Calculated properties

According to PBEsol, wurtzite AlN co-doped with Zn (16.7% of cation sites) and Ge (16.7% of cation sites) (cell and ions relaxed to zero stress, single Al32Zn8Ge8N48 SQS cell) (remark: not checked against measurements) has a lattice constant a of 3.136 angstrom and a unit-cell edge c of 5.068 angstrom.
At the r2SCAN+rVV10 level, Mo(CO)6 adsorbed on a full inhibitor layer of benzaldehyde (bound by benzaldehyde → C7H5O* + ½ H2; 2.0 per nm²), less one molecule per cell, on clean W(110) (cell footprint 1.48 nm²) (remark: not checked against measurements; the adsorbed molecule has taken so much charge that it has all but reacted) shows an adsorption energy for molecular (undissociated) adsorption, negative if favourable of -5.40 eV.
At the PBE0-D3(BJ) level, the gas-phase reaction PMe2(OMe) → PMe2 + OMe shows a R(P-O_LG) in the reactant, LG = leaving group of 1.656 angstrom, a sum of Wiberg-Mayer bond orders to the leaving ligand of 0.81, a compliance-based force constant of the bond that breaks of 395 N/m, a sum of Bader atomic charges over the leaving ligand in the reactant of -0.77 e and an electronic dissociation energy to unrelaxed fragments of 353 kJ/mol.
According to rev-vdW-DF2, dissociation of adsorbed SiHF2 into adsorbed SiF2 and an adsorbed H atom on Si-terminated PtSi(011) (axes b < a < c) (remark: not checked against measurements) has a surface reaction energy ΔE, each adsorbate in its own cell of -0.35 eV.
At the r2SCAN + Landauer transport level, Ag impurity at the hcp Ru (10-12)[1-210] symmetric tilt GB (Ru-site substitution, solute areal density 1.46 nm⁻²) (remark: this method missed its lab check on pure metals' clean boundaries; may not be converged) shows a ΔRA relative to the clean boundary of 0.006 fΩ m², a Sharvin-corrected specific resistance of 0.551 fΩ m², a mean electron reflectance of 49.0 % and a G/A (Landauer) of 0.8895 ×10¹⁵ S/m².
At the r2SCAN+rVV10 level, MoCl5 adsorbed on a full inhibitor layer of hexanethiol (bound by HexSH + OH* → C6H13S* + H2O; 4.5 per nm²), less one molecule per cell, on a-Al2O3 (7.2 OH/nm²) (cell footprint 1.11 nm²) (remark: one patch of a glass that a learned potential made; the slab has a lower form) shows a minimum interatomic distance between Cl of the adsorbed molecule and H of the inhibitor layer of 2.67 angstrom, a precursor Mo height above the top non-hydrogen atom of the undisturbed layer of -2.8 angstrom and a total Bader charge of the adsorbed molecule of -0.31 e.
According to HSE06-D3(BJ)//r2SCAN+rVV10, the reaction SiH3CH3(g) → SiH2CH3* + H* (dissociative adsorption) at the two atoms of one dimer (bare Ge and bare Ge) on clean Si0.75Ge0.25(001)-(2×1) strained to Si (−1.0%) (cell cross-section 2.36 nm² parallel to the surface) (remark: not checked against measurements; one random arrangement of the alloy) has an E_ads of the unreacted molecule (negative = bound) of -0.67 eV and a reaction energy ΔE, separated reactants → product of -1.77 eV.
According to CCSD(T)//ωB97X-D3(BJ), the gas-phase dissociation BMe2(OMe) → BMe(OMe) + CH3 (remark: not checked against measurements) has a bond dissociation energy (BDE) at 0 K of 4.35 eV.
According to HSE06 on r2SCAN geometries, a Ga atom (neighbours O at 1.85, 1.86 and 1.88 Å; H at 1.59 Å; nearest metal Ga at 3.03 Å; 1.59 Å from the defect) at an O vacancy holding one H (charge -1; as H on metal; the missing O was bonded to 3 Ga; nearest metals Ga at 1.3 Å, Ga at 1.8 Å, Ga at 2.5 Å, Ga at 3.0 Å and Ga at 3.1 Å) in non-crystalline Ga2O3 (remark: such values missed their lab check; a learned potential made the glass; metals trap two of the electrons, and in HSE06 such forms are almost never as stable as charge +1) has a ⁷¹Ga quadrupolar coupling constant C_Q of 22.6 MHz and an asymmetry η_Q of the quadrupole coupling tensor of 0.36.
According to HSE06 on r2SCAN geometries, an O atom (bonded to 1 In, 1 Ga and 1 Zn; 3.61 Å from the defect) at an O vacancy (charge +2; the missing O was bonded to 2 In and 2 Zn; nearest metals Zn at 2.3 Å, Zn at 3.1 Å, In at 3.1 Å and In at 3.2 Å) in amorphous InGaZnO4 of low density (5.24 g/cm³) (remark: such values missed their lab check; a learned potential made the glass) has a ¹⁷O QCC (C_Q) of -5.22 MHz.
According to HSE06 (partly with r2SCAN force constants) + T-matrix and Boltzmann transport, substitutional Ba on the Ga site in cubic AsGa (-1 charge state, Ba displaced from the lattice site on relaxation, without phonon–carrier scattering) (remark: the same calculation in r2SCAN missed its lab check on dopants that give free carriers; the defect's scattering is probably a little low; from a small supercell, whose images affect the defect strongly; rough, as an atom is too loosely held to be harmonic) has a critical defect density n_c for a 10% loss of lattice thermal conductivity (LTC) at 300 K of 2.1e+18 per cm³ and a critical defect density n_c for a 50% loss of lattice thermal conductivity (LTC) at 300 K of 3.6e+19 per cm³.
According to HSE06 (relaxed in HSE06) + transition-state theory with r2SCAN prefactors, H at an interstitial site in amorphous In-Ga-Zn oxide (In:Ga:Zn = 1:3:2 at. ratio) (mean of the samples) (remark: a learned potential made the glass; the activation energy is too high, to judge by measurements) has a log10 of the defect diffusion coefficient in cm²/s for charge state +1 at 100 °C of -19.0, a log10 of the defect diffusion coefficient in cm²/s for charge state +1 at 200 °C of -15.2, a log10 of the defect diffusion coefficient in cm²/s for charge state +1 at 300 °C of -12.8 and a log10 of the defect diffusion coefficient in cm²/s for charge state +1 at 400 °C of -11.1.